Calculated properties

Ag6PdNa [Fm-3m] / r2SCAN / calculated band gap 0.00 eV
BPN2 [Pmn21] / HSE06 / calculated band gap 2.47 eV